Q: What does HSE06 give for the (110) surface of NaO3Cl (P213) (9.3 Å film)?
A: The specific surface energy is 0.2 J/m².

Q: What does PBE0 give for a neutral V_Se center (next to 3 Cu and 1 Mn) in Cu6MnWSe8 (P-4m2) (32 atoms per supercell)?
A: The calculated widest band gap in the vicinity of the Fermi level is 0.875 eV, the calculated HOMO-LUMO gap is 0.875 eV, the total magnetization of the cell is 8 Bohr magnetons and the max. atomic spin moment m_s is 4.348 Bohr magnetons.

Task: estimate the r2SCAN result for the (311) facet of L12 TiCo3 (slab thickness = 5.3 Å) (remark: doubtful).
Answer: net spin moment 0.9 μ_B/atom

Q: What does r2SCAN give for a neutral V_Ge center in Sn2GeSi (I-42d) (32-site supercell, all Δμ = 0 relative to the elemental phases) (remark: doubtful)?
A: The energy of formation is 2.0 eV.

Q: What does rev-vdW-DF2 give for a (001) film of RhPt3In (about 8 Å thick ({110} on the underlying tetragonal axes), with Cd for the outermost In)?
A: The electron work function is 5.3 eV.

Task: estimate the LDA result for the (100) surface of BaAuNiSn2 (P4/nmm) (7.0 Å film).
Answer: density of states N(E) averaged over approximately E_F ± 0.2 eV 0.733 states/eV per atom

Task: estimate the HSE06 result for the (100) surface of NiAl2 (I4/mmm) (4.0 Å film).
Answer: calculated band gap E_g 0.0 eV

Task: estimate the rSCAN result for Ta6Ir5Ru3Al2 (I4mm) (remark: doubtful: it includes the strain energy of another functional's geometry).
Answer: formation energy from the elements -0.7 eV/atom

Task: estimate the PBEsol result for Ti substituting for Mo (8-fold site) in Nb3WMo2Co7 (R3m) (1 in 8) (remark: doubtful: the average over energy may be far from the value at the Fermi level itself, and can even change the other way).
Answer: density of states N(E) averaged over approximately E_F ± 0.4 eV 1.253 states/eV per atom

Q: What does r2SCAN+SOC give for Nb substituting for Sc in ScCu5Sn2 (P4/mmm) (1 in 4)?
A: The density of states N(E) averaged over approximately E_F ± 0.4 eV is 0.291 states/eV per atom.

Task: estimate the LDA result for Ca2SnTe3 (Immm).
Answer: calculated smallest direct gap 1.214 eV

Task: estimate the PBEsol result for the (100) facet of Ta2VSi2 (P4/mbm) (slab thickness = 12.9 Å).
Answer: electron work function 4.5 eV